DFT results

## the reaction Ir(MeCp)(cod)(g) + 14 (CH3)2NNH2(g) → Ir(s) + 14 CH3NCH2(g) + 14 HCN(g) + 47/2 H2(g), cod: 1,5-cyclooctadiene
RPBE//rev-vdW-DF2 results
remark: this method missed its lab check, putting depositions too far uphill
electronic reaction energy: 19.65 eV
reaction free energy with each gas at 1 bar (200 °C): -12.83 eV
reaction free energy with each gas at 1 bar (300 °C): -18.17 eV
reaction free energy with each gas at 1 bar (400 °C): -23.58 eV

## the reaction W(CH3)6(g) + Si2H6(g) → WSi2(s) + 3 H2(g) + 6 CH3(g)
r2SCAN+rVV10//rev-vdW-DF2 results
remark: this method missed its lab check, putting depositions too far uphill
electronic reaction energy: 5.10 eV
reaction free energy with each gas at 1 bar (200 °C): -0.17 eV
reaction free energy with each gas at 1 bar (300 °C): -1.12 eV
reaction free energy with each gas at 1 bar (400 °C): -2.07 eV